DFT results

| Crystal | Method | Average volume per atom [A^3/atom] |
|---|---|---|
| zinc-blende beryllium selenide | r²SCAN+D4 | 17 |